Co4YSi2 [P42/mnm] by r2SCAN meta-GGA -> average Bader volume of Y 13.6 Å3, average Bader volume of Co 12.4 Å3, average Bader volume of Si 15.1 Å3
InCo4Hf5 [P4/mmm] by r2SCAN meta-GGA -> electronic DOS at the Fermi energy 0.49 per eV per atom
defect pyrochlore Fe2CsF6 [Pnma] by r2SCAN+U -> B/G 1.56, speed of sound (longitudinal) 4.22 km s⁻¹, vt 2.48 km s⁻¹, Debye velocity 2.75 km s⁻¹, ΘD 328 K, glass limit of κ_lat 0.82 W/m·K
Ac2CeTl3Te6 [C2/m] by r2SCAN+rVV10 -> Ac 6d orbital occupancy per atom 1.9, Ac 5f orbital occupancy per atom 0.4, occupied Ac 5f band center relative to the valence band maximum -2.97 eV, Te 5s orbital occupancy per atom 1.7, occupied Te 5s band center relative to the valence band maximum -10.49 eV, Te 5p orbital occupancy per atom 4.5
GaTaRh2 [I4/mmm] by r2SCAN meta-GGA -> average Bader volume of Rh 16.7 Å3, average Bader volume of Ta 12.8 Å3, average Bader volume of Ga 12.4 Å3
RhV12Ge3 [Pmmm] by r2SCAN meta-GGA -> Im ε_inter at ħω = 3 eV 19, Im ε_inter at ħω = 5 eV 9.6
AlBiTeO6 [P-31c] by r2SCAN shifted to the HSE06 gap+SOC -> refractive index in the long-wavelength limit 2.10, high-frequency relative permittivity 4.41, refractive index at a wavelength of 589 nm 2.17, Δn(λ → ∞) 0.026, optical anisotropy Δn (589 nm) 0.034, Abbe coefficient 19
Bi2Ga2Al2O9 [Pbam] by r2SCAN meta-GGA -> ΔE_hull 13 meV per atom, E_coh per atom 5.11 eV per atom, mass density 6.64 g/cc, ΔHf (incl. SOC) -2.183 eV per atom
TaAl3LaSr3O12 [Cmmm] by r2SCAN meta-GGA -> spin contribution to the total magnetic moment with SOC 0.95 μB per formula unit
BiSnLa4O [Cmcm] by r2SCAN+rVV10 -> G 31.3 GPa, Young's modulus 79.7 GPa, transverse contraction ratio 0.28, mass density 7.19 g/cc, hydrostatic bulk modulus 59.0 GPa, A^U 0.27
Ga5Cu [P21/m] by r2SCAN meta-GGA -> mean Bader effective charge QB of Cu -0.37 e, mean Bader effective charge QB of Ga 0.07 e
Pd2YBaP2 [P-3m1] by r2SCAN meta-GGA -> mean energy of the filled phosphorus 3p states measured from the Fermi level -2.97 eV
CuPd4La2Ge3 [P-4m2] by r2SCAN meta-GGA -> Cu quadrupolar coupling magnitude 21.3 MHz, highest Cu NQR frequency 10.7 MHz
Mg2Co2Ga [Immm] by r2SCAN meta-GGA -> Co 3d orbital occupancy per atom 8.0, mean energy of the filled cobalt 3d states measured from the Fermi level -1.86 eV, Ga 4s orbital occupancy per atom 1.5, mean energy of the filled gallium 4s states measured from the Fermi level -6.77 eV, Ga 4p orbital occupancy per atom 3.0, mean energy of the filled gallium 4p states measured from the Fermi level -3.31 eV
Fe2Ni3Zn [P4/mmm] by r2SCAN meta-GGA -> local magnetic moment on Fe 3.00 Bohr magnetons, local magnetic moment on Zn -0.03 Bohr magnetons
ordered Hf0.75Ti0.25N [R-3m] by r2SCAN meta-GGA -> unscreened Drude plasma energy 7.06 eV, minimum unscreened plasma energy over polarizations 6.61 eV, lowest-energy plasmon 3.35 eV, transparency window width above the plasmon energy 0.00 eV, −Re(ε)/Im(ε) at a wavelength of 633 nm 5.6, solar absorptivity of the opaque material 14 %
PdCaO3 [P6322] by r2SCAN meta-GGA -> me* (DOS) 13 m_0, effective density of states at the conduction band edge at room temperature 1.2e+21 cm^-3, energy separation to the next conduction band 0.00 eV, hole effective mass 4.2 m_0, hole density-of-states effective mass 11 m_0, effective density of states in the valence band at room temperature 9.6e+20 cm^-3
ZnCu5BaP2 [P4/mmm] by r2SCAN meta-GGA -> wavelength at the reflectance minimum 510 nm, reflectance at the dip 35 %
C4H8BF4LiO [P21/c] by r2SCAN+rVV10 -> mean Bader effective charge QB of Li 0.91 e, mean Bader effective charge QB of H 0.03 e, mean Bader effective charge QB of B 2.52 e, mean Bader effective charge QB of C 0.22 e, mean Bader effective charge QB of O -1.15 e, mean Bader effective charge QB of F -0.87 e
AcBaF5 [C2/c] by r2SCAN meta-GGA -> me* 0.58 m_0
ordered Cu2In0.5Ga0.5 [F-43m] by r2SCAN meta-GGA -> Cu 3d orbital occupancy per atom 9.7, mean energy of the filled copper 3d states measured from the Fermi level -3.07 eV, In 5s orbital occupancy per atom 1.2, mean energy of the filled indium 5s states measured from the Fermi level -6.00 eV, In 5p orbital occupancy per atom 2.4, mean energy of the filled indium 5p states measured from the Fermi level -4.16 eV
NbTiNaSe4 [Cm] by r2SCAN meta-GGA -> Ti 3d orbital occupancy per atom 2.7, mean energy of the filled titanium 3d states measured from the Fermi level -2.62 eV, Nb 4d orbital occupancy per atom 4.0, Se 4p orbital occupancy per atom 4.6, mean energy of the filled selenium 4p states measured from the Fermi level -3.28 eV
La2BiH2I [P-3m1] by r2SCAN shifted to the HSE06 gap -> refractive index in the long-wavelength limit 3.10, high-frequency relative permittivity 9.62, refractive index at a wavelength of 589 nm 3.67, Δn(λ → ∞) 0.012, optical anisotropy Δn (589 nm) 0.263, lowest photon energy with direct absorption coefficient α_dir ≥ 1 μm⁻¹ 1.62 eV
PdNiBa2 [R3m] by r2SCAN+rVV10 -> Ba 5d projected DOS at the Fermi level (states/eV per Ba atom) 0.41, Ni 3d projected DOS at the Fermi level (states/eV per Ni atom) 0.72, Pd 4d projected DOS at the Fermi level (states/eV per Pd atom) 0.26